Simulation summary

GaN(10-10), with one OH on each top Ga and one H on each top N, etch step *Ga + *NH + HCl(g) + H2O(g) → *Ga-Cl + *NH-H + H2O(g) (HCl splitting its H-Cl bond over Ga and NH, with H2O as the proton's relay), 0.99 nm² cell
functional: r²SCAN+rVV10
length of the new Ga-Cl bond in the product: 2.32 Å
length of the new N-H bond in the product: 1.02 Å